Simulation summary

formula; case; functional; remark; result
tetragonal strontium titanium oxide; osmium atom occupying a titanium lattice site, charge 0, spin 1, about C1 symmetry; r²SCAN on HSE06 geometries; some of the distortion may be the host's own; "net spin on all the O atoms 0.64 electrons; net spin on all the Os atoms 1.29 electrons; net spin on all the Sr atoms 0.01 electrons; net spin on all the Ti atoms 0.06 electrons"
baddeleyite (zirconium oxide); strontium–vacancy complex (Sr_Zr–Vac_O), charge -1, spin 1/2, on the O site with 3 Zr at a mean 2.09 Å, about C1 symmetry; DD-PBE0 on HSE06 geometries; -; "net spin on all the O atoms 0.29 electrons; net spin on all the Sr atoms 0.15 electrons; net spin on all the Zr atoms 0.56 electrons"